Simulation summary

uncovered (0001) face of ruthenium, C atom (bonded to H and 2 C, and to Ru of the surface) of intact adsorbed (benzene)(1,3-cyclohexadiene)ruthenium, surface concentration Γ = 0.99 nm⁻² by PBEsol ΔSCF on r²SCAN+rVV10 geometries (remark: its lab check passed, but had no case like this; partly dissociated, with a bond stretched by over 18%; at best metastable, as a reacted form is lower) => core-level C 1s binding energy (from the Fermi level, calibrated to one measured line) 283.81 eV
α-cristobalite SiO2(101) slab with single (Q3) silanols at a coverage of 4.9 nm⁻², C atom (bonded to 3 C and Mg; one of 2 alike) of intact adsorbed Mg(EtCp)2, surface concentration Γ = 0.61 nm⁻² by HSE06 ΔSCF on r²SCAN+rVV10 geometries (remark: its lab check passed, but had no case like this) => core-level C 1s binding energy (from the vacuum level of the adsorbate-free surface, calibrated to one measured line) 288.89 eV
Cl/Si(100)-(2×1) (1 ML, one Cl per dimer atom), C atom (in C6H10; bonded to 2 C, and to Si of the surface) of reacted 3-hexyne (turned into C6H10Cl (with Cl from the slab, on Si)), surface concentration Γ = 0.85 nm⁻² by HSE06 ΔSCF on r²SCAN+rVV10 geometries (remark: other products may be lower) => core-level C 1s binding energy (from the vacuum level of the adsorbate-free surface, calibrated to one measured line) 289.39 eV
hydroxyl-covered monoclinic HfO2(-111) with OH densities of 2.3 nm⁻² (terminal) and 2.3 nm⁻² (bridging), C atom (bonded to 3 H and O) of intact adsorbed SiMe3(OMe), surface concentration Γ = 0.76 nm⁻² by r²SCAN ΔSCF on r²SCAN+rVV10 geometries (remark: its lab check passed, but had no case like this; at best metastable, as a reacted form is lower) => core-level C 1s binding energy (from the vacuum level of the adsorbate-free surface, calibrated to one measured line) 291.83 eV